First-principles data

* Se2S [P1, #1]: hybrid DFT (HSE06) theoretical Eg 2.04 eV
* Na4Al3Ge3O12I [P-43n]: hybrid DFT (HSE06) theoretical Eg 4.84 eV
* Co3IrSe8 [C2/m]: hybrid DFT (HSE06) theoretical Eg 0.00 eV
* AcNaK2Br6 [P21/c, #14]: r2SCAN+rVV10 theoretical Eg 5.22 eV
* CdTcO4I [C2/m]: DFT (r2SCAN) theoretical Eg 1.57 eV
* VNiCsBr6 [C2, #5]: r2SCAN+U+rVV10 theoretical Eg 1.35 eV
* RbMnThSe3 [Cmcm]: hybrid DFT (HSE06) theoretical Eg 0.00 eV
* RbMgInBr6 [P-31c]: hybrid DFT (HSE06) theoretical Eg 4.11 eV
* Sn2Ni2Y [C2/m, #12]: DFT (r2SCAN) theoretical Eg 0.00 eV
* Y2GeBr2 [R-3m]: hybrid DFT (HSE06) theoretical Eg 0.56 eV
* InRu3Y4 [P4/mmm, #123]: DFT (r2SCAN) theoretical Eg 0.00 eV
* CdKICl2 [Cmcm, #63]: hybrid DFT (HSE06) theoretical Eg 3.66 eV